* In3La3Pd2Rh (#189): DFT (r2SCAN) field gradient Vzz (Pd) 14.3 ×10²¹ V/m², field gradient's asymmetry (Pd) 0.00, quadrupole coupling size (Pd) 228 MHz, highest NQR line (Pd) 68.3 MHz, field gradient Vzz (In) -3.32 ×10²¹ V/m², field gradient's asymmetry (In) 0.84
* In2NiO8Pu (#12): r2SCAN+U net magnetic moment 0.00 μB/atom
* Ti4ZnAl5 (P4/m): DFT (r2SCAN) colour CIELAB (L*) 77, colour CIELAB (a*) 0.00, colour CIELAB (b*) 4, colour CIELAB (C*) 4
* InLaRu (#12): DFT (r2SCAN) width of hyperbolic range 0.00 eV, mean interband ε2 from 800 to 2500 nm 42
* B6HfTa4 (#65): DFT (r2SCAN) (remark: metallic, and in good metals electrons carry most of the heat) bulk over shear modulus 1.24, longitudinal sound speed 6.70 km/s, transverse sound speed 4.18 km/s, mean sound speed 4.61 km/s, Debye temperature 620 K, minimum lattice thermal conductivity 1.7 W/(m K)
* CsAg2BiCl6 (R3): hybrid DFT (HSE06) calculated band gap 3.83 eV
* C10H8Br2Cl2CuN2 (P21/c): r2SCAN+rVV10 mean electron effective mass 11.00 m_e
* BIrRh (#43): DFT (r2SCAN) nearest neighbours (Ir–B) 2.11 Å, nearest neighbours (Rh–B) 2.20 Å
* CaF10Te2 (#15): hybrid DFT (HSE06) calculated least direct gap 6.93 eV, calculated band gap with spin-orbit coupling 6.68 eV, calculated least direct gap with spin-orbit coupling 6.83 eV
* Ga3InSc4 (#25): DFT (r2SCAN) electrons per atom (filled shells, Ga 4s) 1.2, band centre from the Fermi level (filled shells, Ga 4s) -6.34 eV, electrons per atom (filled shells, Ga 4p) 2.6, band centre from the Fermi level (filled shells, Ga 4p) -2.14 eV
* Au2InSb (#166): DFT (r2SCAN) states at the Fermi level per eV per atom of its element (Au 5d) 0.11, states at the Fermi level per eV per atom of its element (In 5s) 0.11, states at the Fermi level per eV per atom of its element (In 5p) 0.40, states at the Fermi level per eV per atom of its element (Sb 5s) 0.038, states at the Fermi level per eV per atom of its element (Sb 5p) 0.80
* Br4OReTl (#12): r2SCAN+rVV10 electrons per atom (filled shells, O 2p) 4.7, band centre from the Fermi level (filled shells, O 2p) -5.69 eV, electrons per atom (filled shells, Br 4p) 5.2, band centre from the Fermi level (filled shells, Br 4p) -3.02 eV
* C4H8N12O6 (#14): r2SCAN+rVV10 shifted to the HSE06 gap refractive index at 589 nm (at 53° from c) 1.46, refractive index at 589 nm (along b) 1.96, refractive index at 589 nm (at 25° from a) 2.06
* IrRu2 (#63): DFT (r2SCAN) absorption of a small sphere in water (400 to 700 nm) 5.6 μm²/μm³, absorption of a small sphere in water (700 to 1350 nm) 3.1 μm²/μm³
* InPd5 (#65): DFT (r2SCAN) bulk modulus 169 GPa
* Ga4PdSr (#51): DFT (r2SCAN) states at the Fermi level per eV per atom of its element (Sr 4d) 0.20, states at the Fermi level per eV per atom of its element (Pd 4d) 0.18, states at the Fermi level per eV per atom of its element (Ga 4s) 0.097, states at the Fermi level per eV per atom of its element (Ga 4p) 0.21